the reaction Ru(EtCp)(dmpd)* → Ru(CH3C(CH2)CHC(CH2)CH2)(EtCp)* + H* on Ru(10-15) precovered with 5.9 O per nm² (1.69 nm² cell, dmpd: 2,4-dimethylpentadienyl) was studied in harmonic transition-state theory on RPBE//rev-vdW-DF2 (remark: the layer rearranges into a higher form than its reference, and a lower one may exist; the search may have missed a lower arrangement of the layer; may be too fast, as any rise to the separated fragments isn't counted), where its log10 of the forward rate constant in s⁻¹ (200 °C) equals 2.8, its log10 of the forward rate constant in s⁻¹ (300 °C) equals 4.5 and its log10 of the forward rate constant in s⁻¹ (400 °C) equals 5.7. Within harmonic transition-state theory on RPBE//rev-vdW-DF2, the surface step Rh(acac)3* → Rh(CH3C(O)CHC(CH2)O)(acac)2* + H* on a slab of Rh(211) carrying 5.6 preadsorbed NH per nm² (1.78 nm² cell, acac: acetylacetonate) (remark: may be too fast, as any rise to the separated fragments isn't counted; the reactant is unbound in this method, so this means little) is found to have a log10 of the forward rate constant in s⁻¹ (200 °C) of -1.5, a log10 of the forward rate constant in s⁻¹ (300 °C) of 0.8 and a log10 of the forward rate constant in s⁻¹ (400 °C) of 2.5. Within harmonic transition-state theory on RPBE//rev-vdW-DF2, Ir(CH2CHCH2)(CO)3* → Ir(CH2CHCH2)(CO)2* + CO* on Ir(100) (remark: it probably has a faster way to split) is found to have a log10 of the forward rate constant in s⁻¹ (200 °C) of 12.7, a log10 of the forward rate constant in s⁻¹ (300 °C) of 12.7, a log10 of the forward rate constant in s⁻¹ (400 °C) of 12.8, a log10 of the backward rate constant in s⁻¹ (300 °C, per site at unit coverages) of 6.2 and a log10 of the reaction probability per collision from the gas (300 °C) of 0.0.